formula & symmetry & case & method & remark & result \\
\hline
gas-phase dissociative electron attachment e⁻ + GaCl(NMe2)2 → GaCl(NMe2) + NMe2⁻ & - & - & ωB97M-V//ωB97X-D3(BJ) & not checked against measurements & thermochemical threshold E$_{th}$(0 K) 2.63 eV \\
gas-phase ion-pair formation e⁻ + As(tBu)Cl2 → AsCl2⁻ + tBu⁺ + e⁻ & - & - & CCSD(T)//ωB97X-D3(BJ) & not checked against measurements; a ground state's spin is unsure & thermochemical threshold E$_{th}$(0 K) 7.58 eV \\
wurtzite-structure GaN & - & (0001) growth plane, 0% biaxial strain & LDA & not checked against measurements & open-circuit longitudinal sound velocity along the c axis 8.13 km/s \\
amorphous indium-gallium oxide (1:1 In:Ga) & - & Ga atom (bonded to 5 O; 3.75 Å from the defect) at an O vacancy holding one H (charge +1; as H on metal; the missing O was bonded to 2 In and 2 Ga; nearest metals In at 2.2 Å, Ga at 2.4 Å, Ga at 2.4 Å, In at 2.8 Å and Ga at 3.4 Å) & LAK on r²SCAN geometries & such values missed their lab check; a learned potential made the glass & C_Q(⁷¹Ga) 12.9 MHz \\
the gas-phase dissociative electron attachment e⁻ + TiClI → TiI⁻ + Cl & - & - & ωB97M-V//ωB97X-D3(BJ) & not checked against measurements & thermochemical threshold E$_{th}$(0 K) 3.69 eV \\
regular Si-Si bond with added H near the interface of Si4O5N2 on Si(001) & - & z = 1.0 Å into Si, with z = 0 at interface 1 & TASK & one site in one model; shallow levels aren't counted; the passivant doesn't stay bonded at the defect; the defect moves or rebonds away from this site & stable defect charge at E$_F$ − E$_V$ = 0, with E$_V$ that of Si 1 e; defect charge state with the Fermi level at the Si conduction band edge 0.00 e \\
glassy InGaZnO$_4$ & - & Zn atom (bonded to 4 O; 3.67 Å from the defect) at interstitial H (charge -1; as H on metal; nearest metals Ga at 1.7 Å, Zn at 1.7 Å, Ga at 3.0 Å, In at 3.3 Å and Ga at 3.4 Å) & r²SCAN & such values missed their lab check; a learned potential made the glass; the structure isn't a minimum in HSE06; usually not the lowest form at this charge & ⁶⁷Zn C_Q 30.7 MHz; asymmetry parameter η of the electric field gradient tensor 0.75 \\
trivalent Si center back-bonded to two Si atoms and one O atom near the Si(001)/Al$_2$O$_3$ interface & - & 0.6 Å into the Si from interface 2, the lower (001) face of Si against Al2O3, total charge 0, reaction: Si• + H2O → Si-OH + H & HSE & one path at one site in one model; the molecule starts bonded to another atom; a route with other bond changes is lower; the released atom ends up bonded, not free; an end point may not be fully relaxed; not checked against measurements & energy barrier from the initial state to the transition state 1.66 eV \\
amorphous indium-zinc oxide (1:2 In:Zn) & - & Zn atom (neighbours O at 1.97, 1.97, 1.99 and 2.01 Å; nearest metal Zn at 2.75 Å; 2.27 Å from the defect) at interstitial H (charge 0; as H on metal; nearest metals Zn at 1.7 Å, In at 2.0 Å, Zn at 2.3 Å, In at 2.8 Å and In at 2.9 Å) & HSE06 on r²SCAN geometries & a learned potential made the glass; the structure isn't a minimum in HSE06; this form is never the stable one in HSE06 & N$_s$↑ − N$_s$↓ in the atom's PAW sphere -0.003 electrons; α minus β p-electron population in the atom's PAW sphere -0.003 electrons; atomic d spin population ρ$_d$ within the PAW radius 0.005 electrons \\
amorphous SiO$_2$ surface with an OH density of 4.1 nm⁻² & - & (cyclopentadienyl)tris(dimethylamido)hafnium adsorbed on a full inhibitor layer of (dimethylamino)trimethylsilane (bound by SiMe3(NMe2) + H* → SiC3H9* + C2H7N; 2.8 per nm²), less one molecule per cell,, cell footprint 1.45 nm², gas pressure set to 10 Pa & transition-state theory on rev-vdW-DF2//r²SCAN+rVV10 & not checked against measurements; one patch of a glass that a learned potential made; the slab has a lower form; with estimated vibrations & log10(θ) at adsorption-desorption equilibrium for the intact molecule, 250 °C, reactions ignored -9.4 \\
a free-standing (010) film of 2 cation layers cut from non-polar orthorhombic (Pbcn) Hf0.5Zr0.5O2 & - & indexed on a 4.9 × 5.7 × 5.2 Å cell, Hf and Zr in alternate planes, bare & HSE06 on r²SCAN+rVV10 geometries & this method missed its lab check; it may have no barrier to the lower form; only metastable; the k-mesh can miss a band edge & bulk-referenced ionization potential on the side with the higher vacuum level 6.44 eV; depth of the bulk valence band maximum below the lower of the two surface vacuum levels 6.12 eV \\
GaAs (space group F-43m) doped with 6.9×10²⁰ cm⁻³ Zn occupying 3.12% of the Ga sublattice & - & without spin-orbit coupling, periodic arrangement of neutral dopant atoms, undoped bulk r2SCAN cell dimensions & HSE06 on r²SCAN geometries & not checked against measurements & ε$_v$ − ε$_F$ for the undoped host with a jellium background at matched hole concentration 0.232 eV \\
monoclinic HfO$_2$ & - & defect pair of Sc substituting for Hf and a H interstitial defect, total magnetic moment 1 μB for q = -1 and 0 μB for q = -2 & DD-r²SCAN & one charge is never the lowest (negative U); the pair isn't bound at some charges; one vibration describes it poorly; the carrier changes its orbital on the way; from an extrapolated curve; such barriers missed their lab check, and real ones can be far lower & height of the crossing point above the initial-state minimum in the configuration coordinate diagram, electron capture at q = -1 0.06 eV \\
bixbyite In2O3 & Ia-3 & Br on O's site & HSE & - & nearest-neighbour distance d$_{NN}$ of Br (neighbour: In), charge +1 2.46 Å; Br displacement from the ideal lattice site, charge state +1 0.38 Å \\
amorphous Ga2O3 & - & O atom (bonded to 3 Ga; 3.45 Å from the defect) at interstitial H (charge -1; as a hydroxyl; nearest metals Ga at 2.4 Å, Ga at 2.5 Å, Ga at 2.5 Å, Ga at 2.6 Å and Ga at 2.7 Å) & HSE06 on r²SCAN geometries & such values missed their lab check; a learned potential made the glass; metals trap two of the electrons, and in HSE06 such forms are almost never as stable as charge +1; includes a lasting rearrangement of the glass & nuclear quadrupole coupling constant C_Q of ¹⁷O -4.06 MHz \\
amorphous phase of In-Ga-Zn-O with 3:1:1 cation stoichiometry & - & In atom (bonded to 5 O at 2.05 to 2.31 Å) (the higher in coupling of 2 such), pristine structure from quench run 2 & r²SCAN & such values missed their lab check, which had only other elements; a learned potential made the glass & ¹¹⁵In quadrupolar coupling constant C_Q -161 MHz; asymmetry parameter η of the electric field gradient tensor 0.86 \\
gaseous Se(NHMe)2⁺ & - & doublet, cation of: bis(methylamido)selenium & ωB97X-D3(BJ) & - & shortest centre–ligand Se–N bond distance 1.767 Å; center-to-ligand d$_{max}$(Se–N) 1.785 Å; angle between two Se–N bonds 96 degrees \\
sinoite (Si$_2$N$_2$O) & - & Cu$_\text{i}$ migration, path: the lowest for long-range travel along one line, charge +1 & r²SCAN & a rival form or path lies close; it may have changed its form; not checked against measurements & E$_m$ at +2% biaxial (001) in-plane strain 0.135 eV \\
reaction Ni(CH2CHCH2)2(g) + 2 SiH3CH3(g) → NiSi2(s) + 2 CH3CHCH2(g) + H2(g) + 2 CH4(g) & - & - & r²SCAN+rVV10//rev-vdW-DF2 & this method missed its lab check, putting depositions too far uphill & reaction energy (electronic) -3.68 eV; Gibbs free energy of reaction at 200 °C and 1 bar partial pressure of each gas -4.60 eV; Gibbs free energy of reaction at 300 °C and 1 bar partial pressure of each gas -4.83 eV; Gibbs free energy of reaction at 400 °C and 1 bar partial pressure of each gas -5.06 eV \\
polar orthorhombic Hf$_{0.5}$Zr$_{0.5}$O$_2$(111) thin film (space group Pca2_1) with rhodium (111) top and bottom electrodes shorted together & - & 6 cation planes thick, ordered alloy, fcc Rh strained to fit the film, abrupt single-domain model, polarization counted from cubic fluorite, polarized from bottom to top, with one O vacancy in the outermost layer at the bottom interface, one per 45 Å², neutral cell, planes counted from the interface that the polarization points away from & r²SCAN+rVV10 & not checked against measurements & electronic density of states D(E$_F$) in cation layer 1 0.068 per eV per cation; electronic density of states D(E$_F$) in cation layer 2 0.0038 per eV per cation; electronic density of states D(E$_F$) in cation layer 3 0.00019 per eV per cation; electronic density of states D(E$_F$) in cation layer 4 0.00024 per eV per cation; electronic density of states D(E$_F$) in cation layer 5 0.0044 per eV per cation; electronic density of states D(E$_F$) in cation layer 6 0.080 per eV per cation \\
monoclinic ZrO$_2$ & P2$_1$/c & Cu substituting for Zr, charge -2, spin 1/2, about C1 symmetry, nucleus: Cu with 4 O at 1.91 to 2.10 Å, part of the defect and with the most spin & r²SCAN on HSE06 geometries & transition-metal guests' couplings missed their lab check; the orbital term is left out, and may be large & dipolar ⁶³Cu hyperfine coupling A$_{dip}$ (A∥ = A$_{iso}$ + 2A_dip) -254 MHz \\
isolated F⁰–Ge⁰ atom pair & - & b = 0 trajectory on the lowest electronic state found, as a function of relative translational energy & scalar-relativistic ωB97M-V & not checked against measurements & distance of closest approach at 1000 eV 0.4136 Å; distance of closest approach at 3000 eV 0.2695 Å \\
CF2 adsorbed on W(110) & - & - & r²SCAN+rVV10//rev-vdW-DF2 & the same calculation in rev-vdW-DF2 missed its lab check; some starts fell apart, so it may be short-lived & formation energy (gas-phase references: HF, CH$_4$, H$_2$) 2.10 eV \\
2H-MoS$_2$ (P63/mmc) with 6.25% of the S atoms replaced by P (2.3×10²¹ cm⁻³) & - & layered bulk crystal, periodically repeated neutral dopants, lattice parameters fixed at the undoped r2SCAN+rVV10 values & r²SCAN on r²SCAN+rVV10 geometries & not checked against measurements & SOC-induced change in E$_{VBM}$ − E$_F$ (undoped host, rigid-band approximation, same hole concentration) -0.013 eV \\